compound; space group; system; theory; result
indium tantalate (InTaO4); #12; +1.5% [010] uniaxial strain, lateral dimensions fixed; DFT-r2SCAN; "mean distance to the nearest neighbour 1.955 Å; shortest distance from Ta to its first shell of neighbours 1.814 Å; longest distance from Ta to its first shell of neighbours 2.263 Å"
CaSc2TiO6; #148; at the lattice parameters of CaSc2HfO6; DFT-r2SCAN; "mean distance to the nearest neighbour 2.070 Å; mean distance from the Ti site to its 6 nearest neighbours 2.014 Å"
omega-phase titanium; -; +1.5% [0001] uniaxial strain, lateral dimensions fixed; DFT-r2SCAN; "mean distance to the nearest neighbour 2.714 Å; shortest distance from Ti to its first shell of neighbours 2.637 Å; longest distance from Ti to its first shell of neighbours 3.002 Å"
LaScSe2; #160; at the lattice parameters of YScSe2; DFT-r2SCAN; "mean distance to the nearest neighbour 2.727 Å; mean distance from the La site to its 6 nearest neighbours 2.974 Å"
Mg3ZnO4; C2/m; +1.5% biaxial strain in the (100) plane, other dimensions held; DFT-r2SCAN; "mean distance to the nearest neighbour 2.121 Å; shortest distance from O to its first shell of neighbours 2.113 Å; longest distance from O to its first shell of neighbours 2.157 Å"
Pt4AlGa3Ge4; P-43m; +2% uniaxial strain along [001], other dimensions held; DFT-r2SCAN; "mean distance to the nearest neighbour 2.584 Å; shortest distance from Al to its first shell of neighbours 2.559 Å; longest distance from Al to its first shell of neighbours 2.559 Å"
calcium peroxide (CaO2); #15; -4.5% (001) biaxial strain, out-of-plane dimension fixed; DFT-r2SCAN; "mean distance to the nearest neighbour 1.766 Å; shortest distance from Ca to its first shell of neighbours 2.330 Å; longest distance from Ca to its first shell of neighbours 2.356 Å"
RbLi2As; #166; at the lattice parameters of RbLi2Sb; DFT-PBEsol; "mean distance to the nearest neighbour 2.892 Å; mean distance from the As site to its 6 nearest neighbours 2.760 Å"
NbRh; #123; +1.6% (100) biaxial strain, out-of-plane dimension fixed; DFT-r2SCAN; "mean distance to the nearest neighbour 2.820 Å; shortest distance from Rh to its first shell of neighbours 2.820 Å; longest distance from Rh to its first shell of neighbours 2.895 Å"
LuScNb2O8; #8; at the lattice parameters of LuAlNb2O8; DFT-HSE06; "mean distance to the nearest neighbour 1.908 Å; mean distance from the Sc site to its 6 nearest neighbours 2.081 Å"
MgScZr2N; P4/mmm; on the lattice of MgScTi2N; DFT-r2SCAN; "mean distance to the nearest neighbour 2.301 Å; mean distance from the Zr site to its 2 nearest neighbours 2.103 Å"
HgZn3Se4; #160; at the lattice parameters of HgZn3S4; DFT-r2SCAN; "mean distance to the nearest neighbour 2.360 Å; mean distance from the Se site to its 4 nearest neighbours 2.396 Å"
BaRhAsO6; #149; at the lattice parameters of BaRhSbO6; DFT-HSE06; "mean distance to the nearest neighbour 1.981 Å; mean distance from the As site to its 6 nearest neighbours 1.869 Å"
BaSrHgAs2; #36; at the lattice parameters of BaSrHgP2; DFT-r2SCAN; "mean distance to the nearest neighbour 2.876 Å; mean distance from the As site to its first shell of neighbours 3.022 Å"
ZrCuIn; #216; at the lattice parameters of ZrAuIn; DFT-r2SCAN; "mean distance to the nearest neighbour 2.801 Å; mean distance from the Cu site to its 8 nearest neighbours 2.801 Å"
Mg2SeTe; #156; strained +2.25% in shear between [0001] and [1-100]; DFT-r2SCAN; "mean distance to the nearest neighbour 2.629 Å; shortest distance from Mg to its first shell of neighbours 2.573 Å; longest distance from Mg to its first shell of neighbours 2.803 Å"